Computed values

According to DFT-HSE06, the (110) surface plane of tetragonal Sc4CoNi3 [P4/mmm] (film 4.4 angstroms in thickness) has a density of states within about 0.2 eV of the Fermi level of 0.522 states/eV per atom, a spin polarisation near the Fermi level of -5.55 % and a largest spin moment on one atom of 1.607 μB.
At the BEEF-vdW level, a (10-11)-oriented slab of Ir3Sn4 (around 7 Å in thickness) (remark: doubtful) shows a density of states within about 0.2 eV of the Fermi level of 0.462 states/eV per atom.
At the DFT-r2SCAN level, the (110) surface plane of tetragonal Mg3Zn2Sn [P4/mmm] (film 9.4 angstroms in thickness) shows a density of states within about 0.2 eV of the Fermi level of 0.332 states/eV per atom.
According to HSEsol, tetragonal MnCo2Ga3 [P4/mmm] has a density of states within about 0.2 eV of the Fermi level of 0.218 states/eV per atom, a spin polarisation near the Fermi level of -23.28 % and a largest spin moment on one atom of 3.361 μB.
At the r2SCAN+SOC level, the (010) surface plane of monoclinic Sc4BBr3Cl2 [C2/m] (film 7.2 angstroms in thickness) shows a density of states within about 0.2 eV of the Fermi level of 0.536 states/eV per atom.
According to DFT-HSE06, orthorhombic BaPtZn3 [Cmc21] has a density of states within about 0.2 eV of the Fermi level of 0.451 states/eV per atom.
According to DFT-PBEsol, a (010) film of Nb3WMo2 (about 8 Å thick ({100} on the underlying tetragonal axes), with Cu for the outermost Mo) has a density of states within about 0.2 eV of the Fermi level of 0.935 states/eV per atom.
According to DFT-PBEsol, the (001) surface of Hf3Se4 [C2/m] (11.8 Å film) has a density of states within about 0.2 eV of the Fermi level of 0.358 states/eV per atom.
According to DFT-r2SCAN, the (010) surface plane of TiSi2-type titanium digermanide (film 10.7 angstroms in thickness) has a density of states within about 0.2 eV of the Fermi level of 0.462 states/eV per atom.
At the mBEEF level, the (100) surface plane of tetragonal MgPtIn [I4mm] (film 13.9 angstroms in thickness) shows a density of states within about 0.2 eV of the Fermi level of 0.256 states/eV per atom.
At the DFT-PBEsol level, the (100) surface plane of tetragonal SrZn2InGa [I4mm] (film 8.8 angstroms in thickness) shows a density of states within about 0.2 eV of the Fermi level of 0.471 states/eV per atom.
According to DFT-HSE06, tetragonal Co2PtNi2 [I4/mmm] (remark: doubtful: the run may have ended in a false, metastable or unconverged electronic or spin state) has a density of states within about 0.2 eV of the Fermi level of 0.522 states/eV per atom, a spin polarisation near the Fermi level of -56.06 % and a largest spin moment on one atom of 2.085 μB.
At the DFT (LDA) level, Pd2Au2Bi [P4/mbm] shows a density of states within about 0.2 eV of the Fermi level of 0.480 states/eV per atom.
According to DFT-PBEsol, the (100) surface plane of orthorhombic NbWMo4 [Cmm2] (film 4.7 angstroms in thickness) has a density of states within about 0.2 eV of the Fermi level of 1.146 states/eV per atom.
At the DFT-PBEsol level, the (110) surface plane of monoclinic Co3CuAl4 [P2/m] (film 6.9 angstroms in thickness) shows a density of states within about 0.2 eV of the Fermi level of 0.741 states/eV per atom.
According to optB88-vdW, the (110) surface plane of tetragonal Pd4AuZn5 [P4/mmm] (film 6.1 angstroms in thickness) (remark: doubtful) has a density of states within about 0.2 eV of the Fermi level of 0.301 states/eV per atom.